Computed values

According to r²SCAN, PtCo3Fe (R3m) has a mean atomic volume of 12.2 Å^3/atom. According to r²SCAN, BaLa4Sb4Se (I4/mmm) has a mean atomic volume of 35.6 Å^3/atom.